{"formula": "isolated neutral Na–Te atom pair", "case": "lowest state found, E(AB) − E(A) − E(B)", "xc": "scalar-relativistic LDA", "remark": "not checked against measurements", "interaction energy (0.25 Å apart) [eV]": 6272.3, "interaction energy (0.3 Å apart) [eV]": 4159.3, "interaction energy (0.35 Å apart) [eV]": 2901.0, "interaction energy (0.45 Å apart) [eV]": 1487.0, "interaction energy (0.5 Å apart) [eV]": 1094.2, "interaction energy (0.6 Å apart) [eV]": 632.0}
{"formula": "isolated neutral F–Mn atom pair", "case": "lowest state found, E(AB) − E(A) − E(B)", "xc": "scalar-relativistic MP2", "remark": "not checked against measurements", "interaction energy (0.4 Å apart) [eV]": 932.6, "interaction energy (0.45 Å apart) [eV]": 652.3, "interaction energy (0.5 Å apart) [eV]": 459.6, "interaction energy (0.6 Å apart) [eV]": 238.9, "interaction energy (0.7 Å apart) [eV]": 133.0, "interaction energy (0.8 Å apart) [eV]": 78.81}
{"formula": "an isolated pair of neutral Te and Ta atoms", "case": "lowest electronic state found, relative to the separate atoms", "xc": "scalar-relativistic LDA", "remark": "not checked against measurements; lacks spin-orbit coupling, which matters here", "interaction energy (1.8 Å apart) [eV]": 5.421, "interaction energy (2 Å apart) [eV]": -1.665, "interaction energy (2.2 Å apart) [eV]": -4.476}
{"formula": "an isolated pair of neutral Xe and Hg atoms", "case": "lowest electronic state found, relative to the separate atoms", "xc": "scalar-relativistic LDA", "remark": "not checked against measurements", "interaction energy (0.4 Å apart) [eV]": 9100.6, "interaction energy (0.45 Å apart) [eV]": 6380.7, "interaction energy (0.5 Å apart) [eV]": 4632.2, "interaction energy (0.6 Å apart) [eV]": 2597.5, "interaction energy (0.7 Å apart) [eV]": 1508.7, "interaction energy (0.8 Å apart) [eV]": 917.1}
{"formula": "isolated neutral Y–Os atom pair", "case": "lowest state found, E(AB) − E(A) − E(B)", "xc": "scalar-relativistic r²SCAN", "remark": "not checked against measurements; lacks spin-orbit coupling, which matters here", "interaction energy (1.8 Å apart) [eV]": -1.329, "interaction energy (2 Å apart) [eV]": -3.767}
{"formula": "an isolated pair of neutral Sb and Ir atoms", "case": "lowest electronic state found, relative to the separate atoms", "xc": "scalar-relativistic r²SCAN", "remark": "not checked against measurements; lacks spin-orbit coupling, which matters here", "interaction energy (1.8 Å apart) [eV]": 4.309, "interaction energy (2 Å apart) [eV]": -1.243, "interaction energy (2.2 Å apart) [eV]": -2.874}
{"formula": "isolated neutral Ti–Zn atom pair", "case": "lowest state found, E(AB) − E(A) − E(B)", "xc": "scalar-relativistic MP2", "remark": "not checked against measurements", "interaction energy (0.5 Å apart) [eV]": 1151.6, "interaction energy (0.6 Å apart) [eV]": 605.2, "interaction energy (0.7 Å apart) [eV]": 345.8, "interaction energy (0.8 Å apart) [eV]": 211.3, "interaction energy (0.9 Å apart) [eV]": 133.9, "interaction energy (1 Å apart) [eV]": 85.76}
{"formula": "isolated neutral Rh–Lu atom pair", "case": "lowest state found, E(AB) − E(A) − E(B)", "xc": "scalar-relativistic PBE0", "remark": "not checked against measurements", "interaction energy (0.35 Å apart) [eV]": 10616.4, "interaction energy (0.4 Å apart) [eV]": 7247.8, "interaction energy (0.45 Å apart) [eV]": 5050.8, "interaction energy (0.5 Å apart) [eV]": 3536.1, "interaction energy (0.6 Å apart) [eV]": 1860.1, "interaction energy (0.7 Å apart) [eV]": 1050.5}
{"formula": "isolated neutral Cl–Zr atom pair", "case": "lowest state found, E(AB) − E(A) − E(B)", "xc": "scalar-relativistic CCSD(T)", "remark": "not checked against measurements; less sure, as one determinant describes the pair poorly", "interaction energy (1.8 Å apart) [eV]": -0.581, "interaction energy (2 Å apart) [eV]": -3.582}
{"formula": "isolated neutral Ni–Ga atom pair", "case": "lowest state found, E(AB) − E(A) − E(B)", "xc": "scalar-relativistic r²SCAN", "remark": "not checked against measurements", "interaction energy (1.2 Å apart) [eV]": 33.46, "interaction energy (1.3 Å apart) [eV]": 19.57, "interaction energy (1.4 Å apart) [eV]": 11.06, "interaction energy (1.5 Å apart) [eV]": 5.766, "interaction energy (1.6 Å apart) [eV]": 2.480, "interaction energy (1.8 Å apart) [eV]": -0.728}
{"formula": "an isolated pair of neutral Ca and V atoms", "case": "lowest electronic state found, relative to the separate atoms", "xc": "scalar-relativistic Hartree-Fock", "remark": "not checked against measurements", "interaction energy (0.2 Å apart) [eV]": 8829.9, "interaction energy (0.25 Å apart) [eV]": 5555.5, "interaction energy (0.3 Å apart) [eV]": 3644.7, "interaction energy (0.35 Å apart) [eV]": 2471.9, "interaction energy (0.4 Å apart) [eV]": 1723.2, "interaction energy (0.45 Å apart) [eV]": 1242.2}
{"formula": "isolated neutral Cr–Ga atom pair", "case": "lowest state found, E(AB) − E(A) − E(B)", "xc": "scalar-relativistic Hartree-Fock", "remark": "not checked against measurements", "interaction energy (0.6 Å apart) [eV]": 653.5, "interaction energy (0.7 Å apart) [eV]": 384.5, "interaction energy (0.8 Å apart) [eV]": 241.5, "interaction energy (0.9 Å apart) [eV]": 156.9, "interaction energy (1 Å apart) [eV]": 102.0, "interaction energy (1.1 Å apart) [eV]": 66.44}